Simulation summary

DFT (r2SCAN) gives a neutral vacant Ru site (Va<sub>Ru</sub>) in perovskite RuYO<sub>3</sub> (Ru-rich growth conditions) an E<sub>form</sub> of 0.19 eV.

DFT (r2SCAN) predicts that a neutral vacant N site (Va<sub>N</sub>) in Ti<sub>2</sub>ZrN<sub>4</sub> [Cmcm, orthorhombic] (4c site (0, 0.46, 0.25), under N-rich conditions) has an E<sub>form</sub> of 0.90 eV.

DFT (r2SCAN) predicts that a neutral Nb vacancy in Nb2CP [P63/mmc] (Nb-rich) has an E<sub>form</sub> of 3.57 eV.

r2SCAN+rVV10 gives a neutral vacant Ta site (Va<sub>Ta</sub>) in Ni<sub>2</sub>TaTe<sub>2</sub> [Pnma, orthorhombic] (Ta-rich growth conditions) (remark: ends as Ni on Ta's site beside a vacancy of Ni) an E<sub>form</sub> of 3.26 eV.

DFT (r2SCAN) predicts that a neutral vacant Au site (Va<sub>Au</sub>) in Au<sub>5</sub>Ba [P6/mmm, hexagonal] (Wyckoff 2c, x = 1/3, y = 2/3, z = 0, Au-rich growth) has an E<sub>form</sub> of 0.55 eV.

DFT (r2SCAN) predicts that a neutral vacant Mg site (Va<sub>Mg</sub>) in Mg<sub>24</sub>Y<sub>5</sub> [I-43m, cubic] (at (0.14, 0.14, 0.47), Wyckoff 24g, in the Mg-rich regime) has an E<sub>form</sub> of 1.16 eV.

r2SCAN+U gives a neutral vacant O site (Va<sub>O</sub>) in V<sub>3</sub>BaO<sub>8</sub> [P2<sub>1</sub>/m, monoclinic] (Wyckoff position 2e at (0.17, 0.25, 0.07), O-rich limit) an E<sub>form</sub> of 2.92 eV.

r2SCAN+rVV10 gives a neutral vacant Sb site (Va<sub>Sb</sub>) in GeSb<sub>4</sub>S<sub>7</sub> [P2<sub>1</sub>/m, monoclinic] (Wyckoff position 2e at (0.56, 0.25, 0.61), Sb-rich limit) (remark: ends as S on Sb's site beside a vacancy of S) an E<sub>form</sub> of 2.07 eV.

DFT (r2SCAN) gives a neutral vacant P site (Va<sub>P</sub>) in AgCaP [P-62m, hexagonal] (Wyckoff 1a, (x, y, z) = (0, 0, 0), P-rich chemical potentials) an E<sub>form</sub> of 2.53 eV.

DFT (r2SCAN) predicts that a neutral O vacancy in clinopyroxene MgGeO3 [C2/c] (site 8f at 0.12 0.26 0.12, O-rich) has an E<sub>form</sub> of 3.73 eV.

DFT (r2SCAN) predicts that a neutral vacant Zr site (Va<sub>Zr</sub>) in ZrBaF<sub>6</sub> [P2<sub>1</sub>/c, monoclinic] (Zr-rich growth conditions) has an E<sub>form</sub> of 21.87 eV.

DFT (r2SCAN) predicts that a neutral vacant O site (Va<sub>O</sub>) in UBa<sub>2</sub>Na<sub>2</sub>O<sub>2</sub>S<sub>4</sub> [P-1, triclinic] (O-rich growth conditions) has an E<sub>form</sub> of 4.66 eV.

DFT (r2SCAN) gives a neutral vacant Zr site (Va<sub>Zr</sub>) in Zr<sub>5</sub>Ge<sub>4</sub> [P4<sub>1</sub>2<sub>1</sub>2, tetragonal] (Wyckoff 4a, (x, y, z) = (0.17, 0.17, 0), Zr-rich chemical potentials) an E<sub>form</sub> of 2.80 eV.

DFT (r2SCAN) gives a neutral vacant Ca site (Va<sub>Ca</sub>) in double perovskite WCa<sub>3</sub>O<sub>6</sub> (Wyckoff 2a, (x, y, z) = (0, 0, 0), Ca-rich chemical potentials) an E<sub>form</sub> of 9.27 eV.

DFT (r2SCAN) gives a neutral Pd vacancy in PdSbSe [P213] (Pd-rich) an E<sub>form</sub> of 1.56 eV.

DFT (r2SCAN) gives a neutral Rh vacancy in RhSn2 [Cmce] (Rh-rich) an E<sub>form</sub> of 1.70 eV.